Formula; Space group; Method; Remark; Result
BeCdSSe; P3m1; PBEsol+D3(BJ); -; "hole mass (harmonic mean over directions) 0.354 m_e; shear modulus (Hill average) 26.56 GPa; Young's modulus (Hill average) 70.49 GPa; elastic constant C11 90.79 GPa; elastic constant C12 46.30 GPa"
ZrNbMoC2; R3m; r2SCAN; without LO-TO splitting; highest zone-center phonon frequency 621 cm⁻¹
TaHfC2; P-3m1; SevenNet-0 (machine-learned potential); without LO-TO splitting; highest zone-center phonon frequency 571 cm⁻¹
InGaN2; R-3m; PBE; -; mean electron effective mass 0.27 electron masses